Computed values

A free-standing 1.24 nm diameter [0001] nanowire of Pd2Si (P-62m) (30 atoms/cell, cell formula Pd20Si10) was studied in PBEsol on rescaled r2SCAN geometries (remark: not checked against measurements), where its formation energy per atom relative to the parent bulk crystal at 0 K equals 0.553 eV/atom and its excess energy per unit nominal surface area at 0 K equals 1.97 J m-2. Within RPBE on rescaled r2SCAN geometries, a free-standing 0.45 nm thick (101) film of HfAl3 (I4/mmm) (D0₂₂ structure, 5 atomic layers, Al-terminated on both faces with the cut 0.90 Å above the next Al layer) (remark: not checked against measurements) is found to have an E − E_bulk per atom (0 K, μ of excess atoms set to that of metallic Al) of 0.687 eV/atom and an E_excess/A_nominal at 0 K (surplus atoms vs. metallic Al) of 1.41 J m-2. Within r²SCAN, a free-standing 3.02 nm thick (111) film of AlSc (Pm-3m) (atomic layers: 31, termination: Al on both faces) (remark: not checked against measurements) is found to have an E − E_bulk per atom (0 K, μ of excess atoms set to that of metallic Al) of 0.125 eV/atom and an E_excess/A_nominal at 0 K (surplus atoms vs. metallic Al) of 1.58 J m-2. A free-standing 1.21 nm thick (100) film of Ni (Fm-3m) (thickness of 7 atomic planes) was studied in r2SCAN on rescaled PBEsol geometries (remark: not checked against measurements), where its formation energy per atom relative to the parent bulk crystal at 0 K equals 0.273 eV/atom and its excess energy per unit nominal surface area at 0 K equals 2.53 J m-2.